Simulation summary

- Mo₂Ta₃(010) slab in Fmmm, No. 69, t_film = 6.9 Å: BLYP workfunction 4.0 eV
- Se₂Si in Ibam, No. 72, neutral Se-on-Si antisite defect, 36 atoms/cell: PBE+D3(BJ) avg. 1NN radial relaxation around the defect (+ outward, − inward) 0.222 Å, largest displacement of a host atom 0.401 Å
- B2NP in R3m: LAK electron effective mass 0.42 m_0
- ScInO3 in R3c, (11-20) surface, 8.1 Å film: BLYP (remark: doubtful: it includes the strain energy of another functional's geometry) surface energy 1.2 J/m²